In2Al2NP3 (P3m1), (11-20) surface, 7.7 Å film | r2SCAN meta-GGA | EA: 4.15 eV
CsHSe, (100)-cut slab, about 10 Å thick (on the ordered crystal's own axes), with Rb for the outermost Cs | HISS+SOC | EA: 1.31 eV
MgZn2Te3(100) slab (I-4m2), 4.4 Å film | WC | EA: 3.28 eV
ZrSnPtS6 (Cm), nanosheet, 1 layer | HSE03 | EA: 4.96 eV
CaH2PbO2Br2(010) slab (Cm), 7.8 Å film | DFT-LDA | EA: 2.92 eV
Gd2S3-type Sc2O3(100) slab, 5.6 Å film | DFT (PBEsol) | EA: 3.30 eV
ScInAlN3(010) slab (C2/c), 9.3 Å film | r2SCAN meta-GGA | EA: 4.85 eV
LiPoO2Br(010) slab (P2_1/m), 8.2 Å film | r2SCAN+rVV10 | EA: 3.43 eV
SnGe3(100) slab (C2), 10.4 Å film, hydrogen-capped | DFT-LDA | EA: 3.84 eV
Hg3ZrSe2Br6(001) slab (P2_1/c), 13.5 Å film | DFT (PBEsol) | EA: 4.35 eV
InSbS3 (C2/m), nanosheet, 2 layers | HISS | EA: 4.41 eV
CrSbS3(001) slab (Pnma), 12.5 Å film | DFT-LDA | EA: 4.42 eV
Rb2PdF6 (Fm-3m), (111) surface, 14.8 Å film | rev-vdW-DF2 | EA: 4.45 eV
WSi2C3(100) slab (I-4m2), 6.2 Å film | HSE06 hybrid DFT | EA: 4.97 eV
HfS2, nanosheet | TM | EA: 5.04 eV
Sr3As2(0001) slab (P-3m1), 20.2 Å film | HSE06 hybrid DFT | EA: 1.75 eV
CoAlCl6, neutral Al vacancy in a sheet, 32-atom cell | DFT (PBEsol) (remark: doubtful) | EA: 6.79 eV
Cs2SiH6 (Fm-3m), (110) surface, 8.9 Å film | N12 | EA: 1.72 eV
TlF, (010) film, about 9 Å thick, with K for the outermost Tl | DFT-LDA | EA: 1.32 eV
KCNSe(010) slab (P2_1/c), 3.7 Å film | BEEF-vdW | EA: 2.30 eV
KAuBr3(100) slab (C2/m), 21.5 Å film | r2SCAN meta-GGA | EA: 5.05 eV
BaN3Cl(010) slab (P2_1/m), 6.7 Å film | HISS | EA: 0.97 eV
In2Al3P4Sb(11-20) slab (R3m), 6.1 Å film | DFT (PBEsol) | EA: 4.95 eV
Sc2In3GaN6(100) slab (C2/m), 9.6 Å film | HSE06 hybrid DFT | EA: 4.15 eV